Calculated properties

compound & system & theory & remark & result \\
\hline
a-InGaZnO (In:Ga:Zn = 3:2:1) & O atom (neighbours Ga at 1.81 Å (which has 4 O), In at 2.14 Å (6 O), In at 2.21 Å (5 O); 3.12 Å from the defect) at an O vacancy (charge 0; the missing O was bonded to 1 In, 1 Ga and 2 Zn; nearest metals Ga at 1.7 Å, Zn at 2.0 Å, In at 2.4 Å, Zn at 2.5 Å and Ga at 3.2 Å), broadening of 1 eV, energy axis shifted so the ZnO peak matches experiment & r²SCAN with a full core hole & such values missed their lab check; a learned potential made the glass & O K-edge absorption threshold (taken at a cross-section of 0.25 Mb) 531.82 eV; center of gravity of the O K-edge absorption from 528 to 548 eV 538.23 eV; O K-edge NEXAFS peak position (1st of 3) 533.9 eV; position of the 2nd of 3 oxygen K-edge absorption peaks 536.0 eV; O K-edge XANES peak position (peak 3 of 3) 543.4 eV \\
a-InGaO (In:Ga = 1:5) & O atom (neighbours Ga at 1.87 Å (which has 4 O), Ga at 1.88 Å (4 O), Ga at 1.97 Å (4 O); 1.99 Å from the defect) at an O vacancy (charge +2; the missing O was bonded to 1 In and 2 Ga; nearest metals Ga at 2.1 Å, Ga at 2.3 Å, In at 2.4 Å, Ga at 3.1 Å and Ga at 3.2 Å), broadening of 1 eV, energy axis shifted so the ZnO peak matches experiment & r²SCAN with a full core hole & such values missed their lab check; a learned potential made the glass; includes a lasting rearrangement of the glass & O K-edge absorption threshold (taken at a cross-section of 0.25 Mb) 532.94 eV; center of gravity of the O K-edge absorption from 528 to 548 eV 539.00 eV; O K-edge NEXAFS peak position (1st of 2) 534.7 eV; position of the 2nd of 2 oxygen K-edge absorption peaks 539.6 eV \\
amorphous Ga-Zn oxide (Ga:Zn = 1:5) & O atom (neighbours Ga at 1.92 Å (which has 4 O), Zn at 1.93 Å (4 O), Zn at 2.10 Å (4 O), Zn at 2.13 Å (4 O)), defect-free, quenched sample 5, 1 eV broadening, energy scale calibrated to ZnO's measured peak & r²SCAN with a full core hole & such values missed their lab check; a learned potential made the glass & O K-edge absorption threshold (taken at a cross-section of 0.25 Mb) 532.22 eV; center of gravity of the O K-edge absorption from 528 to 548 eV 538.50 eV; O K-edge NEXAFS peak position (1st of 3) 533.8 eV; position of the 2nd of 3 oxygen K-edge absorption peaks 535.7 eV; O K-edge XANES peak position (peak 3 of 3) 541.9 eV \\
a-InGaO (In:Ga = 3:1) & O atom (neighbours In at 2.06 Å (which has 5 O), In at 2.14 Å (5 O), In at 2.36 Å (6 O), In at 2.42 Å (6 O); 3.62 Å from the defect) at an O vacancy (charge +2; the missing O was bonded to 4 In; nearest metals In at 2.1 Å, In at 2.2 Å, In at 2.4 Å, In at 2.6 Å and In at 3.5 Å), broadening of 1 eV, energy axis shifted so the ZnO peak matches experiment & r²SCAN with a full core hole & such values missed their lab check; a learned potential made the glass; the structure isn't a minimum in HSE06 & O K-edge absorption threshold (taken at a cross-section of 0.25 Mb) 531.43 eV; center of gravity of the O K-edge absorption from 528 to 548 eV 538.12 eV; O K-edge NEXAFS peak position (1st of 4) 533.1 eV; position of the 2nd of 4 oxygen K-edge absorption peaks 536.1 eV; O K-edge XANES peak position (peak 3 of 4) 538.7 eV; position of the 4th of 4 absorption peaks at the O K edge 545.6 eV \\